{"formula": "Bi2PbS4", "sg": "R-3m, rhombohedral", "xc": "DFT (LDA)", "compression modulus [GPa]": 50, "observed": "Bi2PbS4 (galenobismutite, Pnma): bulk modulus = 51 GPa (single crystal, third-order Birch-Murnaghan fit to 20.9 GPa, X-ray diffraction under pressure)"}
{"formula": "CuO4Sc2", "sg": "P4/ncc, tetragonal", "xc": "HISS", "remark": "not the ground state", "calculated band gap Eg [eV]": 3.56}
{"formula": "Ga2In3P4Sb", "sg": "Cm, monoclinic", "xc": "MACE-MPA-0 (machine-learned potential)", "average volume per atom [Å³ per atom]": 26.0}
{"formula": "α-titanium", "case": "-1.2% biaxial strain in the (10-10) plane", "xc": "GFN1-xTB (tight binding)", "remark": "without LO-TO splitting", "ω_max(Γ) [cm^-1]": 309}